Simulation summary

DFT (r2SCAN) gives Sc4HO3 (Pm-3m) a crystal density of 4.28 g/cm^3, a signed distance to the hull of all other phases (positive above) of 143 meV atom⁻¹, an atomisation energy per atom of 5.78 eV per atom and an electronic density of states at the Fermi level N(E_F) of 0.40 per eV per atom.

r2SCAN+rVV10 predicts that Na2TiSe3 (C2/m) has a crystal density of 4.17 g/cm^3, a signed distance to the hull of all other phases (positive above) of -24 meV atom⁻¹ and an atomisation energy per atom of 3.90 eV per atom.

r2SCAN+rVV10 gives AlKTe2 (I4/mcm) a crystal density of 4.21 g/cm^3, a signed distance to the hull of all other phases (positive above) of -84 meV atom⁻¹ and an atomisation energy per atom of 3.37 eV per atom.

r2SCAN+rVV10 gives CdCs2Se4Si (Fddd) a crystal density of 4.34 g/cm^3 and an atomisation energy per atom of 3.36 eV per atom.

DFT (r2SCAN) predicts that O4Rb4Sn (P-421c) has a crystal density of 4.38 g/cm^3 and an atomisation energy per atom of 3.54 eV per atom.

DFT (r2SCAN) predicts that H2NiPt3 (R-3m) has a crystal density of 17.50 g/cm^3, a signed distance to the hull of all other phases (positive above) of 163 meV atom⁻¹, an atomisation energy per atom of 4.30 eV per atom and an electronic density of states at the Fermi level N(E_F) of 0.84 per eV per atom.

DFT (r2SCAN) gives CsCu3O2 (P-3m1) a crystal density of 4.68 g/cm^3, a signed distance to the hull of all other phases (positive above) of -13 meV atom⁻¹ and an atomisation energy per atom of 3.83 eV per atom.

DFT (r2SCAN) gives N4Sc5Zr (C2/m) a crystal density of 4.37 g/cm^3, a signed distance to the hull of all other phases (positive above) of 58 meV atom⁻¹, an atomisation energy per atom of 6.20 eV per atom and an electronic density of states at the Fermi level N(E_F) of 0.31 per eV per atom.